Calculated properties

Calculations on Mo in place of one Si atom in the top plane of the Si-terminated hexagonal MoSi2(10-11) surface with BEEF-vdW on rescaled rev-vdW-DF2 geometries (remark: the same calculation in rev-vdW-DF2 missed its lab check on pure metals) yield a substitutional energy of Mo at the Si site (μ_Mo and μ_Si from the pure solids) of 1.69 eV and a segregation energy relative to the equivalent site 4.5 Å below the surface (negative if this site is favored) of -0.61 eV.
Calculations on Ti in place of one Ru atom 3.9 Å below the stepped Ru(10-15) surface with BEEF-vdW on rescaled rev-vdW-DF2 geometries (remark: the same calculation in rev-vdW-DF2 missed its lab check on pure metals) yield a substitutional energy of Ti at the Ru site (μ_Ti and μ_Ru from the pure solids) of -1.21 eV.
With BEEF-vdW on rescaled rev-vdW-DF2 geometries, we obtain for Zn in place of one Mo atom 2.5 Å below the Mo(111) surface (remark: the same calculation in rev-vdW-DF2 missed its lab check on pure metals) a substitutional energy of Zn at the Mo site (μ_Zn and μ_Mo from the pure solids) of 0.96 eV and a segregation energy relative to the equivalent site 5.2 Å below the surface (negative if this site is favored) of 0.02 eV.
Calculations on a single Ru_Si defect 1.9 Å beneath the Si-terminated TaSi<sub>2</sub>(10-12) surface with r²SCAN+rVV10 on rescaled rev-vdW-DF2 geometries (remark: the same calculation in rev-vdW-DF2 missed its lab check on pure metals) yield a substitutional energy of Ru at the Si site (μ_Ru and μ_Si from the pure solids) of 1.23 eV and a segregation energy relative to the equivalent site 4.2 Å below the surface (negative if this site is favored) of -0.53 eV.
With BEEF-vdW on rescaled rev-vdW-DF2 geometries, we obtain for the Si-terminated CoSi<sub>2</sub>(111) slab with one Al atom substituted for Si in its uppermost atomic plane (remark: the same calculation in rev-vdW-DF2 missed its lab check on pure metals; the thin clean slab is slightly more stable with its upper planes slid) a substitutional energy of Al at the Si site (μ_Al and μ_Si from the pure solids) of 0.26 eV and a segregation energy relative to the equivalent site 6.1 Å below the surface (negative if this site is favored) of 0.16 eV.
With RPBE on rescaled rev-vdW-DF2 geometries, we obtain for one Mo atom filling a single Ni vacancy 3.3 Å beneath the Ni/Si-terminated (010) facet of NiSi (b < a < c setting) (remark: the same calculation in rev-vdW-DF2 missed its lab check on pure metals) a formation energy of substitutional Mo on the Ni site, referenced to solid Mo and ferromagnetic solid Ni of 1.41 eV and a segregation energy relative to the equivalent site 5.0 Å below the surface (negative if this site is favored) of -0.14 eV.
Calculations on a single Ga dopant replacing a host atom 2.5 Å under the Cu(110) surface with RPBE on rescaled rev-vdW-DF2 geometries (remark: the same calculation in rev-vdW-DF2 missed its lab check on pure metals) yield a substitution energy of Ga for Cu (Ga referenced to gas-phase GaH<sub>3</sub> minus 3/2 H<sub>2</sub>, Cu to solid Cu) of -1.50 eV and a segregation energy relative to the equivalent site 3.7 Å below the surface (negative if this site is favored) of 0.00 eV.
Calculations on Y-for-W substitution in amorphous W<sub>2</sub>N (averaged over sites) with r²SCAN (remark: not checked against measurements; a learned potential made the glass) yield a substitutional energy with respect to bulk yttrium and bulk tungsten of 0.77 eV.
Calculations on one N atom filling a single Al vacancy 2.1 Å beneath the Al/Ni-terminated (110) facet of NiAl (N does not stay on-site when relaxed) with r²SCAN+rVV10 on rescaled rev-vdW-DF2 geometries (remark: the same calculation in rev-vdW-DF2 missed its lab check on pure metals; metastable, as the impurity lies lower away from the site) yield a substitution energy of N for Al (N referenced to gas-phase NH<sub>3</sub> minus 3/2 H<sub>2</sub>, Al to solid Al) of 4.03 eV and a segregation energy relative to the equivalent site 4.2 Å below the surface (negative if this site is favored) of -0.70 eV.
Calculations on Mg in place of one Ir atom 2.2 Å below the Ir(111) surface with BEEF-vdW on rescaled rev-vdW-DF2 geometries (remark: the same calculation in rev-vdW-DF2 missed its lab check on pure metals) yield a substitutional energy of Mg at the Ir site (μ_Mg and μ_Ir from the pure solids) of -1.01 eV and a segregation energy relative to the equivalent site 4.4 Å below the surface (negative if this site is favored) of -0.53 eV.
Calculations on Ta in place of one Si atom 1.9 Å below the Si-terminated NbSi2(10-12) surface with BEEF-vdW on rescaled rev-vdW-DF2 geometries (remark: the same calculation in rev-vdW-DF2 missed its lab check on pure metals) yield a substitutional energy of Ta at the Si site (μ_Ta and μ_Si from the pure solids) of 1.64 eV and a segregation energy relative to the equivalent site 4.1 Å below the surface (negative if this site is favored) of -0.17 eV.
Calculations on the Cu_Si defect 2.6 Å beneath the Si-terminated MnP-type RhSi(011) surface (b < a < c setting) with BEEF-vdW on rescaled rev-vdW-DF2 geometries (remark: the same calculation in rev-vdW-DF2 missed its lab check on pure metals) yield a substitutional energy of Cu at the Si site (μ_Cu and μ_Si from the pure solids) of 2.37 eV and a segregation energy relative to the equivalent site 4.2 Å below the surface (negative if this site is favored) of 0.05 eV.
With RPBE on rescaled rev-vdW-DF2 geometries, we obtain for substitutional Ga at the Co site 4.1 Å below the Al/Co-terminated CoAl(110) surface (remark: the same calculation in rev-vdW-DF2 missed its lab check on pure metals) a ΔE for host + GaH<sub>3</sub>(g) → host with Ga replacing one Co + 3/2 H<sub>2</sub>(g) + Co(s, ferromagnetic) of 0.85 eV.
With r²SCAN+rVV10 on rescaled rev-vdW-DF2 geometries, we obtain for one Nb atom filling a single Al vacancy 4.4 Å beneath the Al/Ir-terminated (110) facet of IrAl (remark: the same calculation in rev-vdW-DF2 missed its lab check on pure metals) a substitutional energy of Nb at the Al site (μ_Nb and μ_Al from the pure solids) of 1.80 eV.
Calculations on one Cu atom filling a single Al vacancy 4.3 Å beneath the Al/Rh-terminated (110) facet of RhAl with BEEF-vdW on rescaled rev-vdW-DF2 geometries (remark: the same calculation in rev-vdW-DF2 missed its lab check on pure metals) yield a substitutional energy of Cu at the Al site (μ_Cu and μ_Al from the pure solids) of 1.74 eV.
Calculations on Br_Mo in Mo<sub>3</sub>Si(110) (Si-terminated, site depth 2.4 Å) with RPBE on rescaled rev-vdW-DF2 geometries (remark: the same calculation in rev-vdW-DF2 missed its lab check on pure metals; metastable, as a structure with a displaced host atom lies over 1 eV lower) yield a ΔE for host + HBr(g) → host with Br replacing one Mo + ½ H<sub>2</sub>(g) + Mo(s) of 5.33 eV and a segregation energy relative to the equivalent site 4.1 Å below the surface (negative if this site is favored) of 0.12 eV.